According to DFT (LDA), rutile NbO₂ in P4₂/mnm, no. 136 has a ρ_calc of 6.044 g/cc, an average nearest-neighbour interatomic distance of 1.998 Å, a cell length a of 4.887 Å, a cell length c of 2.874 Å and a ⟨d⟩ from the Nb site to its 6 NNs of 2.030 Å. When NbO2 (P42/mnm) is measured, the density is 5.9 g/cm³ (rutile type) and a = 4.84 Å (rutile).
At the DFT-PBEsol level, orthorhombic Ag3 Bi1 In3 Sb1 in Pmm2, no. 25 shows a ρ_calc of 8.827 g/cc, an average nearest-neighbour interatomic distance of 2.911 Å, a cell length a of 4.424 Å, a length of lattice vector b of 6.013 Å, a cell length c of 7.063 Å and a ⟨d⟩ from the Bi site to its 6 NNs of 3.091 Å.
At the DFT-PBE level, hexagonal Al3 Cu3 Ni2 in P6̄m2, no. 187 shows a ρ_calc of 6.062 g/cc, an average nearest-neighbour interatomic distance of 2.399 Å, a cell length a of 4.045 Å, a cell length c of 7.519 Å and a ⟨d⟩ from the Ni site to its 11 NNs of 2.542 Å.
At the DFT-PBE level, tetragonal As1 Ga2 N1 in P4̄m2, no. 115 shows a ρ_calc of 5.534 g/cc, an average nearest-neighbour interatomic distance of 2.166 Å, a cell length a of 3.642 Å, a cell length c of 5.165 Å and a ⟨d⟩ from the Ga site to its 2 NNs of 2.089 Å.